Computed values

According to r²SCAN, AlFe5Mn2 in I4/mmm, No. 139 has a shear modulus μ of 59 GPa and a Young's modulus of elasticity of 155 GPa.
At the r²SCAN level, SnAlCuS4 in Imma, No. 74 shows a shear modulus μ of 45 GPa and a Young's modulus of elasticity of 114 GPa.
According to r²SCAN, KTe3O6F in R-3, No. 148 has a shear modulus μ of 16 GPa and a Young's modulus of elasticity of 42 GPa.
At the r²SCAN level, cubic AlLiK2F6 shows a shear modulus μ of 32 GPa and a Young's modulus of elasticity of 80 GPa.
At the r²SCAN level, Ir2LaGe2 in P4/nmm, No. 129 shows a shear modulus μ of 58 GPa and a Young's modulus of elasticity of 156 GPa.
According to r²SCAN, Mo2LaSi2C in P4/mmm, No. 123 has a shear modulus μ of 109 GPa and a Young's modulus of elasticity of 270 GPa.
At the r²SCAN+rVV10 level, ordered In0.2Al0.8Sb in I-4, No. 82 shows a shear modulus μ of 30 GPa and a Young's modulus of elasticity of 76 GPa.
At the r²SCAN level, Zn2KRb2F7 in I4/mmm, No. 139 shows a shear modulus μ of 24 GPa and a Young's modulus of elasticity of 64 GPa.
According to r²SCAN+U, Li11Mn12B12O36 in P1, No. 1 has a shear modulus μ of 30 GPa and a Young's modulus of elasticity of 81 GPa.
At the r²SCAN level, SiSe in Cmc21 shows a shear modulus μ of 16 GPa and a Young's modulus of elasticity of 38 GPa.
According to r²SCAN, PdSe2 in C2/c, No. 15 has a shear modulus μ of 31 GPa and a Young's modulus of elasticity of 79 GPa.
At the r²SCAN level, ZrK2Ge2O7 in C2/c, No. 15 shows a shear modulus μ of 42 GPa and a Young's modulus of elasticity of 104 GPa.